Crystal  System  Theory  Remark  Result
bond-breaking step N2H4* → NH2NH* + hydrogen adatom on molybdenum (321) with a preadsorbed N(CH3)2 density of 3.6 nm⁻²  1.11 nm² of surface per periodic cell  harmonic transition-state theory on r²SCAN+rVV10//rev-vdW-DF2  the same calculation in rev-vdW-DF2 missed its lab check on clean surfaces' barriers  log10 of the forward rate constant in s⁻¹ at 200 °C 9.7; log10 of the forward rate constant in s⁻¹ at 300 °C 10.2; log10 of the forward rate constant in s⁻¹ at 400 °C 10.7; log10 of the reverse reaction rate per site in s⁻¹ at unit coverages and 300 °C -4.7
reaction Rh(hfac)(CO)2* → Rh(CO)2* + hfac* on Rh(111) precovered with 4.5 C2H5 per nm²  1.57 nm² cell, hfac: hexafluoroacetylacetonate  harmonic transition-state theory on rev-vdW-DF2  this method missed its lab check on clean surfaces' barriers; may be too fast, as any rise to the separated fragments isn't counted  log10 of the forward rate constant in s⁻¹ at 200 °C -8.6; log10 of the forward rate constant in s⁻¹ at 300 °C -5.1; log10 of the forward rate constant in s⁻¹ at 400 °C -2.6; log₁₀ of the reaction probability per gas-surface collision at 300 °C, without blocking by the layer -4.4
reaction Ir(C2H4)2(acac)* → Ir(C2H4)2* + acac* on Ir(211) precovered with 4.4 Al per nm²  1.82 nm² cell, acac: acetylacetonate  harmonic transition-state theory on rev-vdW-DF2  this method missed its lab check on clean surfaces' barriers; an adsorbed state may be short-lived; the barrier may be far too high, as the path may not begin at the reactant's lowest pose; no saddle was found on the path; may be too fast, as any rise to the separated fragments isn't counted  log10 of the forward rate constant in s⁻¹ at 200 °C 10.1; log10 of the forward rate constant in s⁻¹ at 300 °C 11.1; log10 of the forward rate constant in s⁻¹ at 400 °C 11.8
bond-breaking step HCOOH* → CHOH* + oxygen adatom on ruthenium (10-15) with a preadsorbed C2H5 density of 5.9 nm⁻²  1.35 nm² of surface per periodic cell  harmonic transition-state theory on rev-vdW-DF2  this method missed its lab check on clean surfaces' barriers; the layer rearranges into a higher form than its reference, and a lower one may exist; the layer has a lower arrangement that the search missed; the search may have missed a lower arrangement of the layer  log10 of the forward rate constant in s⁻¹ at 200 °C 1.7; log10 of the forward rate constant in s⁻¹ at 300 °C 3.6; log10 of the forward rate constant in s⁻¹ at 400 °C 4.9